Calculated properties

r2SCAN predicts that the Mg2 O7 Ta2(101̄) surface (P2₁/c) has a NH₃ adsorption energy at a metal or metalloid cation site of -1.38 eV.